Calculated properties

F at the Σ7 (21-30)[0001] symmetric tilt grain boundary in hcp Ru, substituting for Ru, 3.28 solute atoms per nm²; r²SCAN (remark: the solute changed the boundary's structure); shortest fluorine-ruthenium distance: 2.04 Å; F solute Bader net charge: -0.72 e; increase in normal expansion over the pure, solute-free grain boundary: -0.27 Å